First-principles data

| Formula | Space group | Theory | Result |
|---|---|---|---|
| Rb2TlInSe4 | I-4 | r2SCAN+rVV10 | energy of formation -0.91 eV/atom |
| Td-NbIrTe₄ | - | r2SCAN+rVV10 | states at the Fermi level per eV per atom of its element (Ir 5d) 0.046; states at the Fermi level per eV per atom of its element (Nb 4d) 0.47; states at the Fermi level per eV per atom of its element (Te 5s) 0.003; states at the Fermi level per eV per atom of its element (Te 5p) 0.11 |
| monoclinic Cs₂PbTeSe | P2₁/m, no. 11 | r2SCAN+rVV10 | volume 47.9 Å³/atom |
| orthorhombic Sr₂Ir₂In | Immm, no. 71 | DFT (r2SCAN) | absorption of a small sphere in water (400 to 700 nm) 17 μm²/μm³; absorption of a small sphere in water (700 to 1350 nm) 5.8 μm²/μm³ |
| hexagonal Tl₃AsSeS₃ | P6₃, no. 173 | r2SCAN+rVV10 | energy of formation -0.33 eV/atom |
| triclinic C₂H₁₈CoN₂O₁₂S₂ | P1̄, no. 2 | r2SCAN+U+rVV10 | hole mass (along c) 7.9 m_e |
| orthorhombic LaNi | Cmcm, no. 63 | DFT (r2SCAN) | unscreened plasma energy of free electrons 4.53 eV; least unscreened plasma energy over polarisations 3.41 eV; lowest plasmon 10.49 eV; plasmonic quality −ε1/ε2 at 633 nm 0.10; sunlight absorbed by an opaque piece 40 %; daylight through a 10 nm film 21 % |
| Bi4SnS7 | P21/m | r2SCAN+rVV10 | theoretical band gap 0.84 eV |